Ge1 Ni2 Si1 [Pmm2], (110) surface, 9.1 Å film
functional: PET-OMat-S (machine-learned potential)
surface energy σ: 0.79 J/m²

tetragonal tungsten disilicide [I4/mmm], (110) surface, 15.9 Å film
functional: r2SCAN+SOC
remark: doubtful: it includes the strain energy of another functional's geometry
surface energy σ: 2.39 J/m²

As1 Ni2 Sb1 [P-6m2], (11-20) surface, 11.3 Å film
functional: r²SCAN
remark: doubtful: it includes the strain energy of another functional's geometry
surface energy σ: 1.00 J/m²

Ag1 Au1 In1 [F-43m], (110) surface, 4.5 Å film
functional: GGA-PBEsol
surface energy σ: 0.79 J/m²

scheelite-type PbWO4 [I41/a], (001) surface, 12.3 Å film
functional: r2SCAN+SOC
remark: doubtful: it includes the strain energy of another functional's geometry
surface energy σ: 0.34 J/m²

niobium phosphide [I4_1md], (110) surface, 3.5 Å film
functional: GGA-PBE
remark: doubtful: it includes the strain energy of another functional's geometry
surface energy σ: 2.09 J/m²

Co1 Mn1 V2 [P4/mmm], (110) surface, 4.0 Å film
functional: vdW-DF-cx
surface energy σ: 3.02 J/m²

2H-aluminum nitride, (11-20) surface, 9.4 Å film
functional: vdW-DF-cx
remark: doubtful: it includes the strain energy of another functional's geometry
surface energy σ: 2.76 J/m²